formula  method  remark  Pd_Ru–V_Ru pair migration barrier [eV]
bulk diffusion of Pd in Ru  GGA-PBEsol  the same calculation in r2SCAN missed its lab check  2.46